DFT results

When CaMnIrGe₂ in I4̄m2 is calculated with DFT-r2SCAN, the DOS near EF (about ±0.4 eV) is 0.362 states/eV per atom, the spin polarization near the Fermi level is 13.24 %, the G_Hill is 58.49 GPa, the E_VRH is 146.4 GPa, the elastic stiffness c11 is 164.7 GPa and the elastic stiffness c12 is 49.35 GPa.
We ran LAK on HfIrGa₅ in P4/mmm and found that its DOS near EF (about ±0.4 eV) is 0.333 states/eV per atom.
When HfTi₃Ni₃Si₅ in Pm is calculated with HISS, the DOS near EF (about ±0.4 eV) is 0.441 states/eV per atom.
We ran DFT-r2SCAN on WTi7Si5Ge3 in Pm and found that its DOS near EF (about ±0.4 eV) is 0.554 states/eV per atom.
We ran DFT (LDA) on Sn substituting for Ge in LaZrGe in I4/mmm (1 in 10) and found that its DOS near EF (about ±0.4 eV) is 1.257 states/eV per atom.
When a neutral Y interstitial in La6YS8 in I4/mmm (30-atom cell) is calculated with HSEsol, the DOS near EF (about ±0.4 eV) is 0.404 states/eV per atom.
When a neutral vacant sulfur site (VS) (site 1 of 4) in ZrTaSn₂S₈ in P2/m (24-atom simulation cell) is calculated with r2SCAN+D3(BJ), the DOS near EF (about ±0.4 eV) is 0.243 states/eV per atom.
When a neutral vacant iron site (Va_Fe) (site 3 of 3) in V₂Fe₃Pt₃ in Pmmm (32-atom simulation cell) is calculated with DFT-PBEsol (remark: doubtful), the DOS near EF (about ±0.4 eV) is 0.775 states/eV per atom, the spin polarization near the Fermi level is -53.56 %, the net spin magnetisation per cell is 12.13 Bohr magnetons and the largest single-site spin moment (m_max) is 2.538 Bohr magnetons.
We ran rev-vdW-DF2 on Ti₂FeIr₂PdAl₂ in P4̄m2 and found that its DOS near EF (about ±0.4 eV) is 0.548 states/eV per atom, its spin polarization near the Fermi level is 28.86 % and its largest single-site spin moment (m_max) is 0.748 Bohr magnetons.
We ran TASK on neutral antisite magnesium on the palladium sublattice (MgPd) (site 4 of 4) in MgTi₂Pd₉ in P4/mmm (48-atom simulation cell) and found that its DOS near EF (about ±0.4 eV) is 0.399 states/eV per atom.
We ran DFT-r2SCAN on a neutral vacant lanthanum site (VLa) in LaYOs₄ in F4̄3m (48-atom simulation cell) and found that its DOS near EF (about ±0.4 eV) is 1.064 states/eV per atom.
When a neutral vacant zinc site (VZn) (9-fold site) in Y₃Zn₄Al₇ in P1̄ (28-atom simulation cell) is calculated with DFT-PBEsol, the DOS near EF (about ±0.4 eV) is 0.408 states/eV per atom.
When niobium on the titanium site (Nb_Ti) in TiV₂Sn in P4₂/mmc (25% Nb-doped) is calculated with DFT-HSE06 (remark: doubtful: the cells may differ in a second way, such as a distortion that only some of them made, so their differences needn't come from the stated change), the DOS near EF (about ±0.4 eV) is 0.797 states/eV per atom.
We ran DFT-r2SCAN on neutral antisite platinum on the cobalt sublattice (PtCo) in Co₂Pt in I4/mmm (27-atom simulation cell) and found that its DOS near EF (about ±0.4 eV) is 0.821 states/eV per atom, its spin polarization near the Fermi level is -62.55 %, its net spin magnetisation per cell is 35.41 Bohr magnetons and its largest single-site spin moment (m_max) is 1.975 Bohr magnetons.
We ran vdW-DF2 on niobium on the vanadium site (Nb_V) in VRuPtNi in Pmmm (on 1 of 8 sublattice sites) and found that its DOS near EF (about ±0.4 eV) is 0.966 states/eV per atom.
We ran DFT-r2SCAN on Ga substituting for Al in YRu3AlSn in P-6m2 (1 in 6) and found that its DOS near EF (about ±0.4 eV) is 1.076 states/eV per atom.
When Pb substituting for In (site 3 of 4) in AgIn4Bi in Pm (12.5% Pb) is calculated with DFT-PBEsol, the DOS near EF (about ±0.4 eV) is 0.427 states/eV per atom.
When hafnium on the barium site (HfBa) in BaLaTi₂O₅ in P4/mmm (on 1 of 4 sublattice sites) is calculated with r2SCAN+D3(BJ)+SOC, the DOS near EF (about ±0.4 eV) is 0.477 states/eV per atom.
When germanium on the arsenic site (GeAs) (site 2 of 2) in B₃N₂As in P3m1 (on 1 of 8 sublattice sites) is calculated with HSE12s, the DOS near EF (about ±0.4 eV) is 0.064 states/eV per atom.
We ran DFT-HSE06 on InAu₂Sb in P6̄m2 and found that its DOS near EF (about ±0.4 eV) is 0.297 states/eV per atom.
When BaMnGa₂Ge in P2/m is calculated with DFT (LDA), the DOS near EF (about ±0.4 eV) is 0.397 states/eV per atom.
When a neutral nitrogen interstitial (Nᵢ) in Sc₃Ag₄Ge₂ in P31m (27-atom simulation cell) is calculated with vdW-DF2, the DOS near EF (about ±0.4 eV) is 0.496 states/eV per atom.
We ran HSE12 on W₂MnB₂ in P4/mbm (remark: not the ground state) and found that its DOS near EF (about ±0.4 eV) is 0.204 states/eV per atom, its spin polarization near the Fermi level is 40.73 % and its largest single-site spin moment (m_max) is 3.585 Bohr magnetons.
We ran optB88-vdW on A15 Nb₃Te and found that its DOS near EF (about ±0.4 eV) is 0.543 states/eV per atom.
We ran SCAN+rVV10 on MnPd₉Au₂ in P4/mmm and found that its DOS near EF (about ±0.4 eV) is 0.925 states/eV per atom, its spin polarization near the Fermi level is -17.84 % and its largest single-site spin moment (m_max) is 4.150 Bohr magnetons.
We ran DFT-PBEsol on Y₂Pt₆P in C2/m and found that its DOS near EF (about ±0.4 eV) is 0.374 states/eV per atom, its G_Hill is 60.94 GPa, its E_VRH is 165.0 GPa and its Poisson's ratio νH in the Hill approximation is 0.354.
When Zr₂PbO₂ in I4/mmm is calculated with r2SCAN+rVV10, the DOS near EF (about ±0.4 eV) is 0.421 states/eV per atom.
When a neutral carbon interstitial (Cᵢ) in Ru₆Pt in C2/m (35-atom simulation cell) is calculated with DFT-HSE06, the DOS near EF (about ±0.4 eV) is 0.736 states/eV per atom.
When C11b Ti₂Pd is calculated with TASK, the DOS near EF (about ±0.4 eV) is 0.607 states/eV per atom.
When neutral antisite boron on the silicon sublattice (BSi) in Co₅B₂Si in Fmmm (32-atom simulation cell) is calculated with DFT-r2SCAN, the DOS near EF (about ±0.4 eV) is 0.554 states/eV per atom, the spin polarization near the Fermi level is -32.23 %, the net spin magnetisation per cell is 22.13 Bohr magnetons and the largest single-site spin moment (m_max) is 1.260 Bohr magnetons.
We ran r2SCAN-L on Sc₃Au₂Zn₄ in C2/m and found that its DOS near EF (about ±0.4 eV) is 0.604 states/eV per atom.
When Ni₅In₃Sn₂ in Cmcm is calculated with DFT-r2SCAN, the DOS near EF (about ±0.4 eV) is 0.411 states/eV per atom.